First-principles data

## S atom occupying an interfacial Si site in the NiSi2(111)/3C-SiC(111) coincidence structure (both slabs Si-terminated), optimal segregation site, A = 1.13 nm² per solute, coincidence lattice of 9:13 surface meshes, azimuthal rotation 13.9°, SiC strained by 2.9% and 2.9%
r2SCAN results
remark: an idealized interface, with no sites tried inside the SiC
distance from the S solute to the nearest Si atom: 2.15 Å
distance from the S solute to the nearest Ni atom: 2.20 Å
distance from the S solute to the nearest C atom: 2.90 Å
Bader charge of the sulfur solute: -1.07 e
Voronoi cell volume of the S solute: 15.7 Å³

## S substituting for Ti at the coherent interface of C54 TiSi2(001) with O-terminated α-quartz SiO2(0001), most stable site, one solute atom per 0.59 nm², matched at 1:1 surface cells, rotated by 0.1°, SiO2 strained by -2.9% and -3.4%, with a the shortest axis and c the longest
r2SCAN results
remark: an idealized interface, with no sites tried inside the SiO2; a lower, rearranged form isn't counted
distance from the S solute to the nearest Si atom: 2.12 Å
distance from the S solute to the nearest Ti atom: 2.58 Å
Bader charge of the sulfur solute: -1.37 e
Voronoi cell volume of the S solute: 18.0 Å³

## S substituting for Ti at the coincidence interface of C54 TiSi2(001) with two sheets of graphene, most stable site, one solute atom per 0.59 nm², matched at 1:4 surface cells, rotated by 0.1°, graphene strained by -2.8% and -3.4%, with a the shortest axis and c the longest
r2SCAN+rVV10 results
remark: an idealized interface, with no sites tried inside the graphene
distance from the S solute to the nearest Si atom: 2.32 Å
distance from the S solute to the nearest Ti atom: 2.43 Å
distance from the S solute to the nearest C atom: 3.10 Å
Bader charge of the sulfur solute: -1.15 e
Voronoi cell volume of the S solute: 18.2 Å³

## S on the Si site at the (112)[1-10] symmetric tilt grain boundary in C11b MoSi2, site of lowest segregation energy, one solute atom per 0.82 nm²
r2SCAN results
distance from the S solute to the nearest Si atom: 2.12 Å
distance from the S solute to the nearest Mo atom: 2.47 Å
Bader charge of the sulfur solute: -1.28 e
Voronoi cell volume of the S solute: 14.3 Å³